Calculations on the aqueous cleavage of the Y-O bond of YF2(H2O)-OY(OH)2(H2O) (a cluster model of Y2O3) by H3PO4 (3 further explicit waters, etchant at 1 mol/L, a path on which the metal first binds the new group) with ωB97M-V/C-PCM//B3LYP-D4 (remark: this method missed its lab check; rough, as its top isn't a saddle; the metal has fewer neighbors than in many solids, so may react far more easily than its film; the metal may hold too few waters; ωB97M-V's barriers on metals are below measured ones; forms with a further bridge, which can be much lower, were left out) yield a Gibbs energy barrier at 25 °C (largest rise from the reactants or any minimum reached first) of 63.6 kJ/mol and a log10 of the Eyring rate per bond in s⁻¹ (25 °C, 1 mol/L of etchant) of 1.6.
Calculations on aqueous W-O scission with OH⁻ as the etching species (WO₂(OH)-OWO₂OH cluster for WO₃) (hydrolysis reaction, 4 additional explicit waters, etchant concentration 1 mol/L) with PBE0-D3(BJ)/SMD//B3LYP-D4 (remark: this method missed its lab check; the metal has fewer neighbors than in many solids, so may react far more easily than its film; the metal may hold too few waters; ωB97M-V's barriers on metals are below measured ones; forms with a further bridge, which can be much lower, were left out) yield a Gibbs energy barrier at 25 °C (largest rise from the reactants or any minimum reached first) of 48.5 kJ/mol and a log10 of the Eyring rate per bond in s⁻¹ (25 °C, 1 mol/L of etchant) of 4.3.
Calculations on Si-N bond cleavage in Si(NH₂)(OH)₂-NH₂ (silicon nitride cluster model) by HO₂⁻ in water, O-O bond of HO₂⁻ retained (+3 explicit H2O, 1 M etchant, associative route, 2nd alternative to the lowest route found) with PBE0-D3(BJ)/SMD//B3LYP-D4 (remark: this method missed its lab check; ωB97M-V's Si-N barriers are far below those from measured etch rates) yield a Gibbs energy barrier at 25 °C (largest rise from the reactants or any minimum reached first) of 43.6 kJ/mol.
Calculations on the H₃PO₄-facilitated splitting of the Si–N linkage of Si(NHSiH₃)(OH)₂-NHSiH₃ (a molecular model of silicon nitride) by water in aqueous media (extra explicit waters: 3, etchant: 1 M, mechanism: associative) with ωB97M-V/SMD//B3LYP-D4 (remark: this method missed its lab check; another of the molecules may react from a side branch more easily; ωB97M-V's Si-N barriers are far below those from measured etch rates) yield a Gibbs energy barrier at 25 °C (largest rise from the reactants or any minimum reached first) of 50.8 kJ/mol and a log10 of the Eyring rate per bond in s⁻¹ (25 °C, 1 mol/L of etchant) of 3.9.
Calculations on Si-H oxidation in SiH₂(NH₂)-H by aqueous HO₂⁻ (H-rich nitride or polysilazane cluster model) (3 additional explicit water molecules, 1 M etchant, stepwise oxidation) with ωB97M-V/C-PCM//B3LYP-D4 (remark: this method missed its lab check; probably overstates the barrier, as another protonated group would leave first; probably too high, as this functional overestimates saddles with a long O-O bond) yield a Gibbs energy barrier at 25 °C (largest rise from the reactants or any minimum reached first) of 67.3 kJ/mol and a log10 of the Eyring rate per bond in s⁻¹ (25 °C, 1 mol/L of etchant) of 1.0.
Calculations on the aqueous oxidation of the Si-As bond of SiH2(OH)-AsH2 (a cluster model of arsenic-doped silicon) by H2O2 with F⁻ (3 further explicit waters, etchant at 1 mol/L, its parts already together, multistep oxidation) with ωB97M-V/C-PCM//B3LYP-D4 (remark: this method missed its lab check) yield a Gibbs energy barrier at 25 °C (largest rise from the reactants or any minimum reached first) of 58.6 kJ/mol and a log10 of the Eyring rate per bond in s⁻¹ (25 °C, 1 mol/L of preassociated etchant) of 2.5.
With r2SCAN-D4/SMD//B3LYP-D4, we obtain for the aqueous cleavage of the Si-O bond of Si(OSiH3)(OH)2-OSiH3 (a cluster model of SiO2) by HF2⁻ (6 further explicit waters, etchant at 1 mol/L, associative path) (remark: this method missed its lab check) a Gibbs energy barrier at 25 °C (largest rise from the reactants or any minimum reached first) of 35.1 kJ/mol and a log10 of the Eyring rate per bond in s⁻¹ (25 °C, 1 mol/L of etchant) of 6.6.
With ωB97M-V/C-PCM//B3LYP-D4, we obtain for the oxidation by H₂O₂ in the presence of F⁻ in water of the Si-C bond of Si(OH)F₂-CH₂SiH₃, a molecular model of SiC or SiCO (nonconcerted oxidation, 3 additional explicit H₂O, 1 M preformed etchant complex) (remark: this method missed its lab check; probably too high, as this functional overestimates saddles with a long O-O bond) a Gibbs energy barrier at 25 °C (largest rise from the reactants or any minimum reached first) of 128.8 kJ/mol and a log10 of the Eyring rate per bond in s⁻¹ (25 °C, 1 mol/L of preassociated etchant) of -9.8.
With PBE0-D3(BJ)/SMD//B3LYP-D4, we obtain for the aqueous cleavage of the Si-Si bond of SiHF-Si on an edge of a ten-atom cage cut from silicon and capped with H, as on a (100) face (a cluster model of silicon) by acid hydrolysis with H3O⁺ (+3 explicit H2O, 1 M etchant, associative route, 2nd alternative to the lowest route found) (remark: this method missed its lab check; rough, as a constrained structure stands in for a saddle; probably too high, as the hydronium must stay beside the bond) a Gibbs energy barrier at 25 °C (largest rise from the reactants or any minimum reached first) of 156.1 kJ/mol.
Calculations on the aqueous cleavage of the Si-O bond of SiF-O at a bridgehead of the cage Si(OSiH2O)3SiH (a cluster model of SiO2) by F⁻ (3 additional explicit water molecules, 1 M etchant, associative pathway, not the lowest path found) with LC-ωPBE-D3(BJ)/SMD//B3LYP-D4 (remark: this method missed its lab check) yield a Gibbs energy barrier at 25 °C (largest rise from the reactants or any minimum reached first) of 59.8 kJ/mol.
With ωB97M-V/SMD//B3LYP-D4, we obtain for aqueous Si-O scission with HF₂⁻ as the etching species (Si(OH)₂F-OSi(OH)₃ cluster for SiO₂) (2 additional explicit water molecules, 1 M etchant, associative pathway, not the lowest path found) (remark: this method missed its lab check) a Gibbs energy barrier at 25 °C (largest rise from the reactants or any minimum reached first) of 45.5 kJ/mol.
With LC-ωPBE-D3(BJ)/SMD//B3LYP-D4, we obtain for H₃PO₄-mediated Si–O bond hydrolysis in SiH(GeH₃)₂–OH (SiGe cluster model) in water (extra explicit waters: 3, etchant: 1 M, mechanism: associative) (remark: this method missed its lab check) a Gibbs energy barrier at 25 °C (largest rise from the reactants or any minimum reached first) of 62.8 kJ/mol and a log10 of the Eyring rate per bond in s⁻¹ (25 °C, 1 mol/L of etchant) of 1.8.